With r2SCAN meta-GGA, we obtain for Ga3Rh6Zr2Hf [#71] (at p = 2.5 GPa) a density of states within about 0.4 eV of the Fermi level of 0.286 states/eV per atom. Calculations on VCu2Te4 [#111] with optB88-vdW yield a density of states within about 0.4 eV of the Fermi level of 0.661 states/eV per atom. With optB88-vdW, we obtain for InRu2Nb [#166] (constrained to the CrRu2In lattice) a density of states within about 0.4 eV of the Fermi level of 0.172 states/eV per atom. With r2SCAN meta-GGA, we obtain for Ta2Nb2V2AsP5 [Cm] a density of states within about 0.4 eV of the Fermi level of 0.301 states/eV per atom and an energy of mixing from Ta2Nb4AsP5 and Ta2V4AsP5 in the Cm structure of 14.99 meV/atom. Calculations on SnGeSi4 [P3m1] (+1.6% uniaxial strain along [0001]) with SCAN yield a density of states within about 0.4 eV of the Fermi level of 0.086 states/eV per atom. Calculations on Ni2PdMn [#12] with r2SCAN meta-GGA yield a density of states within about 0.4 eV of the Fermi level of 0.633 states/eV per atom, a spin polarisation near the Fermi level of -44.50 %, a highest zone-centre vibration of the computed cell of 277.8 cm⁻¹ and a largest spin moment on one atom of 3.866 μB. With optB88-vdW, we obtain for Rh9MoCr2 [#164] a density of states within about 0.4 eV of the Fermi level of 0.990 states/eV per atom, a spin polarisation near the Fermi level of 31.25 % and a largest spin moment on one atom of 2.082 μB. With r²SCAN+rVV10, we obtain for Ag2Pd3Ni5 [#5] a density of states within about 0.4 eV of the Fermi level of 0.812 states/eV per atom, a spin polarisation near the Fermi level of -64.41 % and a largest spin moment on one atom of 0.914 μB. Calculations on ordered BaHf0.5Ti0.5RhP2 [#21] with r²SCAN-L yield a density of states within about 0.4 eV of the Fermi level of 0.440 states/eV per atom and an energy of mixing from BaTiRhP2 and BaHfRhP2 in the I-4m2 structure of 6.157 meV/atom. Calculations on Ta3Te2 [#139] with HSE06+D3(BJ) yield a density of states within about 0.4 eV of the Fermi level of 0.440 states/eV per atom. Calculations on Ca2CuO3 [Immm] with v2-sregTM yield a density of states within about 0.4 eV of the Fermi level of 0.138 states/eV per atom. Calculations on PdCuZr4As6 [#121] with HISS yield a density of states within about 0.4 eV of the Fermi level of 0.280 states/eV per atom. With SG4, we obtain for A15 AuV3 a density of states within about 0.4 eV of the Fermi level of 1.399 states/eV per atom. Calculations on BiSc4As2Te [#65] with MS1 yield a density of states within about 0.4 eV of the Fermi level of 0.299 states/eV per atom and an energy of mixing from Sc4Bi3Te and Sc4As3Te in the Cmmm structure of 83.91 meV/atom. Calculations on PtZrSTeSe2 [#8] with r²SCAN+D3(BJ) yield a density of states within about 0.4 eV of the Fermi level of 0.136 states/eV per atom and an energy of mixing from ZrPtSSe3 and ZrPtSTe3 in the Pm structure of 22.04 meV/atom. With DFT-LDA, we obtain for In5Mg3Pd4 [#215] a density of states within about 0.4 eV of the Fermi level of 0.435 states/eV per atom. Calculations on Pb3TeSe8 [R-3m] with HSE06 hybrid DFT yield a density of states within about 0.4 eV of the Fermi level of 0.390 states/eV per atom. With HSE06 hybrid DFT, we obtain for Ga2AlPdSr2 [#187] a density of states within about 0.4 eV of the Fermi level of 0.516 states/eV per atom, a highest zone-centre vibration of the computed cell of 286.0 cm⁻¹ and an energy of mixing from Sr2PdGa3 and Sr2PdAl3 in the P-6m2 structure of -1.910 meV/atom. Calculations on MoHfGe [#62] (under biaxial strain of +0.5% in the (010) plane) with HISS yield a density of states within about 0.4 eV of the Fermi level of 0.300 states/eV per atom, an energy relative to the unstrained cell of 0.728 meV/atom and a mean in-plane stress, positive in tension of 1.443 GPa. Calculations on HfTi3Zn4 [I4/mmm] with vdW-DF2 yield a density of states within about 0.4 eV of the Fermi level of 0.966 states/eV per atom. With DFT (PBEsol), we obtain for BiAl3Sb2O6 [#12] a density of states within about 0.4 eV of the Fermi level of 0.146 states/eV per atom, a highest zone-centre vibration of the computed cell of 601.6 cm⁻¹ and an energy of mixing from AlBiO2 and AlSbO2 in the C2/m structure of -0.275 meV/atom. With PBEsol+SOC, we obtain for Ag2Y3La [#123] a density of states within about 0.4 eV of the Fermi level of 1.106 states/eV per atom. Calculations on Cu3SrBa2O6 [#12] with v2-sregTM (remark: doubtful: the average over energy may be far from the value at the Fermi level itself, and can even change the other way) yield a density of states within about 0.4 eV of the Fermi level of 0.216 states/eV per atom. With HSE12, we obtain for ZrYSb2 [#12] a density of states within about 0.4 eV of the Fermi level of 0.393 states/eV per atom.